Crystal & System & Method & Remark & Result \\
\hline
first intermediate in the aqueous cleavage of the Si-N bond of Si(OH)3-NH2 (a cluster model of silicon nitride) by NH2OH (by its O) & 3 further explicit waters, etchant at 1 mol/L, associative path; at this point: adduct & B3LYP-D4/C-PCM & - & length of the Si–N bond to the leaving group 1.967 Å \\
HCO on CH-precovered Ir(111) (3.9 CH/nm²) & 1.03 nm² cell & RPBE//rev-vdW-DF2 & the same calculation in rev-vdW-DF2 missed its lab check on clean surfaces & formation energy relative to CH$_{4}$(g), H$_{2}$O(g) and H$_{2}$(g) 2.04 eV; change in adsorbate binding energy from the clean surface (positive = weakened, negative = strengthened) 0.25 eV \\
bare Mo(110) & surface Mo atom (bonded to 10 Mo, and to 3 C of the adsorbate; 0.1 Å above the adsorbate-free surface's top heavy atom) beside intact adsorbed acetylacetone (enol), coverage 0.89 per nm² & r2SCAN+rVV10 & - & shortest Mo–Mo bond length 2.71 Å; d$_{max}$(Mo–Mo) 3.22 Å; length of the shortest molybdenum–carbon bond to the adsorbate 2.22 Å; Mo-C bond length to adsorbate (max) 2.52 Å \\
gaseous MnMe(CO) & name: carbonyl(methyl)manganese & ωB97M-V//ωB97X-D3(BJ) & not checked against measurements; spin-contaminated & VDE of the anion 0.81 eV \\